First-principles data

With r2SCAN meta-GGA, we obtain for orthorhombic GaAl2As3 (100) (No. 31) (12.1 Å thin film) a surface energy of 0.81 J/m².
With r2SCAN meta-GGA, we obtain for the (10-10) surface of Ta2RuN3 (P-62m) (13.3 Å film) a surface energy of 3.22 J/m².
Calculations on tetragonal Au2SiTe4 (101) (No. 121) (5.2 Å thin film) with r2SCAN meta-GGA yield a surface energy of 0.21 J/m².
With HSE06 hybrid DFT, we obtain for rhombohedral RbAmO2F2 (11-20) (No. 166) (4.2 Å thin film) (remark: doubtful: it includes the strain energy of another functional's geometry) a surface energy of 0.18 J/m².
With HSE06 hybrid DFT, we obtain for monoclinic CaMn2Bi2 (010) (No. 11) (6.1 Å thin film) (remark: not the ground state; doubtful: it includes the strain energy of another functional's geometry) a surface energy of 0.69 J/m².
Calculations on the (010) surface of HgZnS2 (Pna21) (15.9 Å film) with HISS (remark: doubtful: it includes the strain energy of another functional's geometry) yield a surface energy of 0.33 J/m².
Calculations on rhombohedral NiTe (11-20) (No. 160) (15.5 Å thin film) with HSE06 hybrid DFT (remark: doubtful: it includes the strain energy of another functional's geometry) yield a surface energy of 0.34 J/m².
Calculations on tetragonal Hf2PdCu2 (100) (No. 127) (13.6 Å thin film) with HSE06 hybrid DFT (remark: doubtful: it includes the strain energy of another functional's geometry) yield a surface energy of 1.81 J/m².
Calculations on L12 ScRh3 (111) (4.5 Å thin film) with OFR2 (remark: doubtful: it includes the strain energy of another functional's geometry) yield a surface energy of 2.06 J/m².
With HSE06 hybrid DFT, we obtain for the (010) surface of Sr3SSe2 (Immm) (6.1 Å film) a surface energy of 0.36 J/m².
Calculations on tetragonal Ta6WMo (100) (No. 139) (6.9 Å thin film) with HSE06 hybrid DFT (remark: doubtful: it includes the strain energy of another functional's geometry) yield a surface energy of 2.90 J/m².
With BLYP, we obtain for the (11-20) surface of ZrHgS2 (R-3m) (3.6 Å film) (remark: doubtful: it includes the strain energy of another functional's geometry) a surface energy of 0.32 J/m².
With DFT (PBEsol), we obtain for orthorhombic RuPd5GeSi2 (110) (No. 38) (5.2 Å thin film) a surface energy of 1.77 J/m².
Calculations on the (110) surface of Fe3Co2 (P4/mmm) (7.9 Å film) with HSE06 hybrid DFT (remark: doubtful: it includes the strain energy of another functional's geometry) yield a surface energy of 2.52 J/m².
With rev-vdW-DF2, we obtain for orthorhombic Ti5WGe2Si2 (100) (No. 65) (7.1 Å thin film) (remark: doubtful: it includes the strain energy of another functional's geometry) a surface energy of 1.95 J/m².
With DFT-LDA, we obtain for orthorhombic Cd3ZnS2Se2 (010) (No. 38) (10.5 Å thin film) (remark: doubtful: it includes the strain energy of another functional's geometry) a surface energy of 0.53 J/m².
Calculations on orthorhombic CoPd2 (110) (No. 71) (10.9 Å thin film) with SevenNet-0 (machine-learned potential) yield a surface energy of 1.35 J/m².
With r2SCAN meta-GGA, we obtain for the (010) surface of Ni2InTe (Pbcm) (10.2 Å film) a surface energy of 0.84 J/m².
Calculations on tetragonal Ag7Al (100) (No. 139) (6.1 Å thin film) with PET-OMat-S (machine-learned potential) yield a surface energy of 0.86 J/m².
With DFT (PBEsol), we obtain for the (100) surface of Pd2AgSn8 (C2/m) (8.2 Å film) a surface energy of 0.68 J/m².
Calculations on orthorhombic Ir2Rh (001) (No. 71) (12.1 Å thin film) with DFT (PBEsol) yield a surface energy of 3.58 J/m².
Calculations on trigonal CaMg2P2O8 (10-11) (No. 147) (7.7 Å thin film) with BEEF-vdW (remark: doubtful: it includes the strain energy of another functional's geometry) yield a surface energy of 0.54 J/m².
With DFT-LDA, we obtain for the (100) surface of TiNi5Cu2 (I4/mmm) (9.0 Å film) (remark: doubtful: it includes the strain energy of another functional's geometry) a surface energy of 2.94 J/m².
Calculations on tetragonal Cs2VF4 (100) (No. 139) (10.6 Å thin film) with r2SCAN+D3(BJ)-ATM (remark: not the ground state; doubtful: it includes the strain energy of another functional's geometry) yield a surface energy of 0.51 J/m².